DFT results

r2SCAN meta-GGA gives Ir4CuAl5 (space group P4/mmm) an unscreened free-carrier plasma energy ħω_p of 4.00 eV, a lowest of the three principal unscreened plasma energies of 3.95 eV, an energy of the lowest plasmon mode of 22.94 eV, a negative of the ratio of the real to the imaginary part of the permittivity at 633 nm of 0.15, a solar absorptivity of the opaque material of 45 % and a daylight transmittance of a 10 nm film of 28 %.
r2SCAN meta-GGA gives Sr₂Ni₄InGe₃ (space group P4̄m2) an unscreened free-carrier plasma energy ħω_p of 4.28 eV, a lowest of the three principal unscreened plasma energies of 3.46 eV, an energy of the lowest plasmon mode of 13.53 eV, a negative of the ratio of the real to the imaginary part of the permittivity at 633 nm of 0.64, a solar absorptivity of the opaque material of 38 % and a daylight transmittance of a 10 nm film of 39 %.
r2SCAN+rVV10 gives BaZrAs₂ (space group R3̄m) an unscreened free-carrier plasma energy ħω_p of 1.96 eV, a lowest of the three principal unscreened plasma energies of 1.80 eV, an energy of the lowest plasmon mode of 11.13 eV, a solar absorptivity of the opaque material of 60 %, a daylight transmittance of a 10 nm film of 46 % and a spectral width of the hyperbolic regime of 0.00 eV.
r2SCAN meta-GGA gives La₂NiCu₂ (space group C2/m) an unscreened free-carrier plasma energy ħω_p of 2.94 eV, a lowest of the three principal unscreened plasma energies of 2.49 eV, an energy of the lowest plasmon mode of 11.36 eV, a negative of the ratio of the real to the imaginary part of the permittivity at 633 nm of 0.37, a solar absorptivity of the opaque material of 38 % and a daylight transmittance of a 10 nm film of 28 %.
r2SCAN meta-GGA predicts that ScMg2Zn6 (space group P6/mmm) has an unscreened free-carrier plasma energy ħω_p of 5.52 eV, a lowest of the three principal unscreened plasma energies of 4.97 eV, an energy of the lowest plasmon mode of 12.89 eV, a negative of the ratio of the real to the imaginary part of the permittivity at 633 nm of 0.98, a solar absorptivity of the opaque material of 27 % and a daylight transmittance of a 10 nm film of 23 %.
r2SCAN meta-GGA predicts that La₂RuAu₃Al₄ (space group P4̄m2) has an unscreened free-carrier plasma energy ħω_p of 3.51 eV, a lowest of the three principal unscreened plasma energies of 2.40 eV, an energy of the lowest plasmon mode of 13.22 eV, a negative of the ratio of the real to the imaginary part of the permittivity at 633 nm of 0.02, a solar absorptivity of the opaque material of 41 % and a daylight transmittance of a 10 nm film of 26 %.
r2SCAN meta-GGA predicts that Ca₃Ga₁₁ (space group Immm) has an unscreened free-carrier plasma energy ħω_p of 5.26 eV, a lowest of the three principal unscreened plasma energies of 4.37 eV, an energy of the lowest plasmon mode of 13.41 eV, a negative of the ratio of the real to the imaginary part of the permittivity at 633 nm of 0.20, a solar absorptivity of the opaque material of 31 % and a daylight transmittance of a 10 nm film of 15 %.
r2SCAN+rVV10 predicts that Na₄LiBi₅ (space group P4/mmm) has an unscreened free-carrier plasma energy ħω_p of 7.56 eV, a lowest of the three principal unscreened plasma energies of 2.40 eV, an energy of the lowest plasmon mode of 3.62 eV, a transparency bandwidth above the plasmon resonance of 0.09 eV, a negative of the ratio of the real to the imaginary part of the permittivity at 633 nm of 9.2 and a solar absorptivity of the opaque material of 25 %.